{"compound": "ferroelectric orthorhombic hafnium oxide", "system": "complex of the O self-interstitial and a Zr-for-Hf substitution, charge -1, spin 1/2, about C1 symmetry, nucleus: Zr with 8 O at 2.05 to 2.32 Å, part of the defect, 4.3 Å from the atom with the most spin", "method": "HSE06", "remark": "this charge is never the stable one; the electron may be partly the host's own", "net f spin on the atom (in its PAW sphere) [electrons]": 0.001}
{"compound": "HZO (HfZrO4)", "space_group": "Pc, monoclinic", "system": "complex of a La-for-Hf substitution and a F-for-O substitution, polar orthorhombic phase, Hf and Zr in alternate (001) planes, charge +1, spin 1/2, on the O site with 1 Hf and 2 Zr at a mean 2.11 Å, about C1 symmetry, nucleus: Zr with 7 O at 2.02 to 2.29 Å, 4.02 Å from the atom with the most spin", "method": "HSE06", "remark": "a lower, rearranged state exists", "net f spin on the atom (in its PAW sphere) [electrons]": 0.001}